First-principles data

Crystal  Space group  Case  Method  Remark  Result
La2Sn2O7 (lanthanum stannate)  Fd-3m  Pr_La center, 1 in 8  HISS  -  calculated ε(lowest unoccupied) − ε(highest occupied) 4.833 eV; total spin moment ms of the cell 2 Bohr magnetons; maximum site-projected spin moment 1.890 Bohr magnetons
ZnS (zinc monosulfide)  P3m1  Ti_Zn center (site 3 of 8), 1 in 24  PBE0  -  calculated ε(lowest unoccupied) − ε(highest occupied) 2.269 eV; total spin moment ms of the cell 2 Bohr magnetons; maximum site-projected spin moment 1.554 Bohr magnetons
PtSSe  R-3m  vanadium on the Pt site, 1 in 8  r2SCAN+rVV10  doubtful: the moment doesn't fit the electron count, so bands are partly filled on this k-mesh  calculated ε(lowest unoccupied) − ε(highest occupied) 0.000 eV
CaPdF4  I4/mcm  Bi substituting for Ca, 1 in 4  r2SCAN0  -  calculated ε(lowest unoccupied) − ε(highest occupied) 0.032 eV; total spin moment ms of the cell 1 Bohr magnetons; maximum site-projected spin moment 0.432 Bohr magnetons
stannite Cu2CdSnTe4  -  Na_Cu center, 1 in 8  HSE12s  -  calculated ε(lowest unoccupied) − ε(highest occupied) 0.904 eV
magnesium aluminium oxide spinel  Fd-3m  Mn_Al center, 1 in 16  DFT-HSE06  -  calculated ε(lowest unoccupied) − ε(highest occupied) 2.917 eV; total spin moment ms of the cell 4 Bohr magnetons; maximum site-projected spin moment 3.758 Bohr magnetons
In8Se7S  P3m1  neutral F_i center, 48-atom cell  rVV10  doubtful: the moment doesn't fit the electron count, so bands are partly filled on this k-mesh  calculated ε(lowest unoccupied) − ε(highest occupied) 0.000 eV
In2AlBSb4  Pmm2  Sn_In center, 1 in 8  r2SCAN+SOC  -  calculated ε(lowest unoccupied) − ε(highest occupied) 0.000 eV
Ta3VN4  P-6m2  neutral Vac_V center, 32-atom cell  DFT-HSE06  doubtful: the moment doesn't fit the electron count, so bands are partly filled on this k-mesh  calculated ε(lowest unoccupied) − ε(highest occupied) 0.000 eV; total spin moment ms of the cell 2 Bohr magnetons; maximum site-projected spin moment 0.782 Bohr magnetons
InGa2As3  P-4m2  -  PBEsol+D3  -  calculated ε(lowest unoccupied) − ε(highest occupied) 0.075 eV
Mg4Zn4S7Se  Pm  neutral V_Zn center (site 4 of 4), 32-atom cell  CAM-B3LYP  -  calculated ε(lowest unoccupied) − ε(highest occupied) 3.589 eV; total spin moment ms of the cell 2 Bohr magnetons; maximum site-projected spin moment 0.524 Bohr magnetons
Rb2Sb2SSe3  P1  Br substituting for Se (site 2 of 3), 1 in 12  DFT (LDA)  -  calculated ε(lowest unoccupied) − ε(highest occupied) 0.370 eV
Zn4STe3  P3m1  Bi_Te center (site 2 of 3), 1 in 12  DFT-HSE06  -  calculated ε(lowest unoccupied) − ε(highest occupied) 0.000 eV
Ge2Si  Pmm2  neutral Ge vacancy (site 5 of 8), 48-atom cell  DFT-HSE06  -  calculated ε(lowest unoccupied) − ε(highest occupied) 0.000 eV
Rb2OsO2F4  C2/m  -  r2SCAN+D3(BJ)-ATM  -  calculated ε(lowest unoccupied) − ε(highest occupied) 1.654 eV
In3Ga2AlGeSb5  C2  close pair  optB86b-vdW  -  calculated ε(lowest unoccupied) − ε(highest occupied) 0.000 eV